Simulation summary

PBEsol, quasi-harmonic to first order gives anti-Th3P4-type Tb4Bi3 a mean linear thermal expansivity at 300 K calculated with the PBEsol functional of 12.9 ×10⁻⁶ K⁻¹, an average linear thermal expansion coefficient from 300 to 1000 K calculated with PBEsol of 13.3 ×10⁻⁶ K⁻¹, an average Grüneisen parameter at 300 K (PBEsol) of 1.70 and a thermal pressure coefficient αK_T at 300 K (PBEsol) of 2.50 MPa/K.

PBEsol, quasi-harmonic to first order predicts that Sc7Si2Te2 (space group Imm2) has a mean linear thermal expansivity at 300 K calculated with the PBEsol functional of 11.6 ×10⁻⁶ K⁻¹, an average linear thermal expansion coefficient from 300 to 1000 K calculated with PBEsol of 12.3 ×10⁻⁶ K⁻¹, an average Grüneisen parameter at 300 K (PBEsol) of 1.50 and a thermal pressure coefficient αK_T at 300 K (PBEsol) of 2.77 MPa/K.

PBEsol, quasi-harmonic to first order gives coesite (SiO2) a mean linear thermal expansivity at 300 K calculated with the PBEsol functional of 0.8 ×10⁻⁶ K⁻¹, an average linear thermal expansion coefficient from 300 to 1000 K calculated with PBEsol of 2.2 ×10⁻⁶ K⁻¹, an average Grüneisen parameter at 300 K (PBEsol) of 0.10 and a thermal pressure coefficient αK_T at 300 K (PBEsol) of 0.21 MPa/K. In the lab, it shows a Grüneisen parameter of 0.412 (coesite, 298 K). In the lab, SiO2 (amorphous, silica glass) shows a linear thermal expansion coefficient of 0.55 10⁻⁶/K.

PBEsol, quasi-harmonic to first order gives Mn3AlC (space group Pm-3m) a mean linear thermal expansivity at 300 K calculated with the PBEsol functional of 8.1 ×10⁻⁶ K⁻¹, an average linear thermal expansion coefficient from 300 to 1000 K calculated with PBEsol of 9.6 ×10⁻⁶ K⁻¹, an average Grüneisen parameter at 300 K (PBEsol) of 1.74 and a thermal pressure coefficient αK_T at 300 K (PBEsol) of 5.53 MPa/K.

PBEsol, quasi-harmonic to first order predicts that ZrSiO4 (space group I41/amd) has a mean linear thermal expansivity at 300 K calculated with the PBEsol functional of 2.8 ×10⁻⁶ K⁻¹, an average linear thermal expansion coefficient from 300 to 1000 K calculated with PBEsol of 4.0 ×10⁻⁶ K⁻¹, an average Grüneisen parameter at 300 K (PBEsol) of 0.69, a thermal pressure coefficient αK_T at 300 K (PBEsol) of 1.78 MPa/K, an α_a at 300 K (PBEsol) of 2 ×10⁻⁶ K⁻¹ and a CTE along b at 300 K (PBEsol) of 2 ×10⁻⁶ K⁻¹. As measured, ZrSiO4 (I41/amd) has a linear thermal expansion coefficient of 4.5 10⁻⁶/K (zircon, 293 to 1273 K), a Grüneisen parameter of 0.99 (zircon, from thermal expansion, bulk modulus and specific heat, from elastic constants) and a linear thermal expansion coefficient of 3.7 10⁻⁶/K (single crystal, in the basal plane, average coefficient).

PBEsol, quasi-harmonic to first order predicts that α-GeTe (space group R3m) has a mean linear thermal expansivity at 300 K calculated with the PBEsol functional of 12.5 ×10⁻⁶ K⁻¹, an average Grüneisen parameter at 300 K (PBEsol) of 1.02, a thermal pressure coefficient αK_T at 300 K (PBEsol) of 1.58 MPa/K, an α_a at 300 K (PBEsol) of 19.1 ×10⁻⁶ K⁻¹, a CTE along b at 300 K (PBEsol) of 19.1 ×10⁻⁶ K⁻¹ and a c-axis coefficient of thermal expansion α_c at 300 K calculated with PBEsol of -0.6 ×10⁻⁶ K⁻¹. In the lab, it shows a linear thermal expansion coefficient of 23 10⁻⁶/K (298 K).

PBEsol, quasi-harmonic to first order gives VMnGa5 (space group Cmmm) a mean linear thermal expansivity at 300 K calculated with the PBEsol functional of 13.5 ×10⁻⁶ K⁻¹, an average linear thermal expansion coefficient from 300 to 1000 K calculated with PBEsol of 14.1 ×10⁻⁶ K⁻¹, an average Grüneisen parameter at 300 K (PBEsol) of 1.75 and a thermal pressure coefficient αK_T at 300 K (PBEsol) of 4.75 MPa/K.

PBEsol, quasi-harmonic to first order predicts that FeCo7 (space group Fm-3m) has a mean linear thermal expansivity at 300 K calculated with the PBEsol functional of 10.33 ×10⁻⁶ K⁻¹, an average linear thermal expansion coefficient from 300 to 1000 K calculated with PBEsol of 10.9 ×10⁻⁶ K⁻¹, an average Grüneisen parameter at 300 K (PBEsol) of 1.90 and a thermal pressure coefficient αK_T at 300 K (PBEsol) of 7.06 MPa/K.

PBEsol, quasi-harmonic to first order gives CdCN2 (space group R-3m) a mean linear thermal expansivity at 300 K calculated with the PBEsol functional of 11.2 ×10⁻⁶ K⁻¹, an average linear thermal expansion coefficient from 300 to 1000 K calculated with PBEsol of 12.1 ×10⁻⁶ K⁻¹, an average Grüneisen parameter at 300 K (PBEsol) of 1.33 and a thermal pressure coefficient αK_T at 300 K (PBEsol) of 2.94 MPa/K.

PBEsol, quasi-harmonic to first order predicts that fergusonite LaNbO4 (space group C2/c) has a mean linear thermal expansivity at 300 K calculated with the PBEsol functional of 12.5 ×10⁻⁶ K⁻¹, an average linear thermal expansion coefficient from 300 to 1000 K calculated with PBEsol of 13.5 ×10⁻⁶ K⁻¹, an average Grüneisen parameter at 300 K (PBEsol) of 1.84 and a thermal pressure coefficient αK_T at 300 K (PBEsol) of 4.38 MPa/K. When it is measured, the linear thermal expansion coefficient is 17.3 10⁻⁶/K (fergusonite, 298 to 773 K, undoped, from unit cell expansion, HT-XRD).

PBEsol, quasi-harmonic to first order predicts that CrMnSi2 (space group P21) has a mean linear thermal expansivity at 300 K calculated with the PBEsol functional of 6.9 ×10⁻⁶ K⁻¹, an average linear thermal expansion coefficient from 300 to 1000 K calculated with PBEsol of 7.65 ×10⁻⁶ K⁻¹, an average Grüneisen parameter at 300 K (PBEsol) of 1.31 and a thermal pressure coefficient αK_T at 300 K (PBEsol) of 4.09 MPa/K.

PBEsol, quasi-harmonic to first order gives Mn5O8 (space group C2/m) a mean linear thermal expansivity at 300 K calculated with the PBEsol functional of 5.6 ×10⁻⁶ K⁻¹, an average linear thermal expansion coefficient from 300 to 1000 K calculated with PBEsol of 6.4 ×10⁻⁶ K⁻¹, an average Grüneisen parameter at 300 K (PBEsol) of 0.75 and a thermal pressure coefficient αK_T at 300 K (PBEsol) of 2.37 MPa/K.